Simulation summary

crystal  symmetry  case  theory  isotropic part of the nitrogen-14 hyperfine tensor [MHz]  ¹⁴N anisotropic hyperfine constant b (A∥ = a + 2b) [MHz]  Voronoi atomic spin population ρ [electrons]
wurtzite AlN  P63mc  Hf on Al's site next to Ti on Al's site, charge 0, spin 1, about C1 symmetry, nucleus: N with 2 Al at 1.82 to 1.85 Å, 1 Hf at 2.02 Å and 1 Ti at 2.02 Å, 2.02 Å from the atom with the most spin  PBEsol on HSE06 geometries  -1.89  -0.84  0.090